Calculated properties

- OH-terminated α-cristobalite SiO2(101) with 4.9 OH nm⁻² as single silanols, reaction O-Ta(NMe2)4* + N2H4 → O-Ta(NMe2)3(NHNH2)* + HNMe2 (co-reactant's ligand exchange; following O-H* + Ta(NMe2)5 → O-Ta(NMe2)4* + HNMe2; the grafted Ta is bonded to one O of the surface), 1.63 nm² surface cell: RPBE//r2SCAN+rVV10 (remark: not checked against measurements) adsorption energy prior to reaction (negative values indicate binding) 0.09 eV, overall reaction energy ΔE (isolated reactants → isolated products) -0.50 eV, reaction energy ΔE at the best site sampled, with reactants and products at infinite separation -0.88 eV, ΔE_rxn from separated reactants to products still adsorbed on the surface -0.28 eV, gaseous product desorption energy -0.22 eV
- (110)-oriented germanium in which every top surface atom carries one H atom, etch step (*Ge)(*GeH)2GeCl + H2O(g) → (*Ge)(*GeH)GeCl(OH) + *GeH2 (H2O breaking the Ge-Ge chain bond), 1.36 nm² supercell: rev-vdW-DF2//r2SCAN+rVV10 (remark: not checked against measurements) pre-reaction adsorption energy (negative = favorable) -0.23 eV, reaction energy from separated reactants to product 1.25 eV